First-principles data

MnP-type iridium monosilicide in #62, pressurized to 7.5 GPa by r²SCAN => longest distance from Si to its first shell of neighbours 2.666 Å, change in volume -3.105 %
SnSiO<sub>4</sub> in #3, +1% axial strain in the [010] direction by r²SCAN => longest distance from Si to its first shell of neighbours 1.645 Å, mean transverse strain -0.189 %
Sn<sub>2</sub>GeSiO<sub>8</sub> in #47, +1.6% axial strain in the [100] direction by GGA-PBE => longest distance from Si to its first shell of neighbours 1.940 Å, mean transverse strain -0.587 %
HfZrTi2Si8 in Cm, +1% biaxial strain in the (001) plane by GGA-PBE => longest distance from Si to its first shell of neighbours 2.810 Å, strain normal to the (001) plane -0.704 %
Ge<sub>2</sub>Si<sub>3</sub> in #8, pressurized to 1 GPa by GGA-PBE => longest distance from Si to its first shell of neighbours 2.431 Å, change in volume -1.243 %
TiPdSi<sub>2</sub> in #31, +1% axial strain in the [001] direction by GGA-PBEsol => longest distance from Si to its first shell of neighbours 3.228 Å, mean transverse strain -0.303 %
GeSi<sub>2</sub>O<sub>6</sub> in #21, -0.5% axial strain in the [100] direction by r²SCAN => longest distance from Si to its first shell of neighbours 1.611 Å, mean transverse strain 0.175 %
C54 TiSi2 in Fddd, at 4 GPa by GGA-PBEsol => longest distance from Si to its first shell of neighbours 2.741 Å, change in volume -2.461 %
PdNi<sub>3</sub>Si<sub>4</sub> in #6, biaxially strained by +2.25% in the (100) plane by GGA-PBE => longest distance from Si to its first shell of neighbours 2.786 Å, strain normal to the (100) plane -1.747 %
Co2PtNiSi4 in Pm, -1% biaxial strain in the (010) plane by GGA-PBEsol => longest distance from Si to its first shell of neighbours 2.701 Å, strain normal to the (010) plane 1.403 %
ZrTiGe<sub>2</sub>Si<sub>2</sub> in #22, biaxially strained by +0.75% in the (001) plane by GGA-PBE => longest distance from Si to its first shell of neighbours 2.970 Å, strain normal to the (001) plane -0.219 %
gamma-Ca2SiO4 in Pnma, -1.5% biaxial strain in the (001) plane by r²SCAN => longest distance from Si to its first shell of neighbours 1.654 Å, strain normal to the (001) plane 1.130 %
Pt3PdGe2Si2 in Pm, at 4 GPa by r²SCAN => longest distance from Si to its first shell of neighbours 2.596 Å, change in volume -2.284 %
YbSi in #63, +1.6% axial strain in the [100] direction by r²SCAN => longest distance from Si to its first shell of neighbours 2.422 Å, mean transverse strain -0.388 %
sinoite (disilicon dinitride oxide), biaxially strained by +2.4% in the (010) plane by GGA-PBEsol => longest distance from Si to its first shell of neighbours 1.748 Å, strain normal to the (010) plane -1.203 %
SnSiSe<sub>4</sub> in #5, biaxially strained by +0.5% in the (001) plane by GGA-PBEsol => longest distance from Si to its first shell of neighbours 2.301 Å, strain normal to the (001) plane -0.320 %
IrCoGeSi in #4, -2% axial strain in the [001] direction by r²SCAN => longest distance from Si to its first shell of neighbours 3.027 Å, mean transverse strain 0.670 %
SiGe in #44, biaxially strained by -1% in the (001) plane by GGA-PBEsol => longest distance from Si to its first shell of neighbours 2.420 Å, strain normal to the (001) plane 0.733 %
GeSi<sub>2</sub>N<sub>4</sub> in #74, biaxially strained by +1.6% in the (001) plane by GGA-PBE => longest distance from Si to its first shell of neighbours 1.954 Å, strain normal to the (001) plane -1.152 %
TaWCSi in #12, biaxially strained by +2.4% in the (001) plane by GGA-PBEsol => longest distance from Si to its first shell of neighbours 2.674 Å, strain normal to the (001) plane -1.371 %
ZrMoPt<sub>4</sub>Si<sub>6</sub> in #6, +1.5% axial strain in the [001] direction by GGA-PBEsol => longest distance from Si to its first shell of neighbours 2.897 Å, mean transverse strain -0.459 %
VTiSi<sub>2</sub> in #65, -1.5% axial strain in the [001] direction by r²SCAN => longest distance from Si to its first shell of neighbours 2.849 Å, mean transverse strain 0.548 %
Si5C3 in Cm, -0.8% biaxial strain in the (001) plane by r²SCAN => longest distance from Si to its first shell of neighbours 2.268 Å, strain normal to the (001) plane 0.557 %
PbSi3C2Ge2 in Pm, +1% uniaxial strain along [001] by GGA-PBE => longest distance from Si to its first shell of neighbours 3.207 Å
ZrTi<sub>3</sub>Si<sub>8</sub> in #38, -0.75% axial strain in the [100] direction by r²SCAN => longest distance from Si to its first shell of neighbours 3.157 Å, mean transverse strain 0.195 %
HfTiSi<sub>2</sub> in #11, biaxially strained by +3% in the (100) plane by GGA-PBE => longest distance from Si to its first shell of neighbours 2.870 Å, strain normal to the (100) plane -1.572 %
CoPd<sub>3</sub>Si<sub>4</sub> in #6, biaxially strained by +1.2% in the (001) plane by GGA-PBEsol => longest distance from Si to its first shell of neighbours 2.901 Å, strain normal to the (001) plane -1.197 %
TiTaSiGe in #47 by GGA-PBEsol => longest distance from Si to its first shell of neighbours 3.004 Å
GeSiO<sub>4</sub> in #65, biaxially strained by +1.5% in the (001) plane by GGA-PBEsol => longest distance from Si to its first shell of neighbours 1.834 Å, strain normal to the (001) plane -0.811 %
TiNbGeSi<sub>3</sub> in #5, +1% axial strain in the [100] direction by GGA-PBEsol => longest distance from Si to its first shell of neighbours 3.277 Å, mean transverse strain -0.155 %
Ge5SiN8 in Pm, +0.75% uniaxial strain along [010] by GGA-PBE => longest distance from Si to its first shell of neighbours 1.800 Å, mean transverse strain -0.145 %
PtPd<sub>2</sub>NiSi<sub>4</sub> in #6, biaxially strained by -0.8% in the (001) plane by GGA-PBE => longest distance from Si to its first shell of neighbours 2.862 Å, strain normal to the (001) plane 0.806 %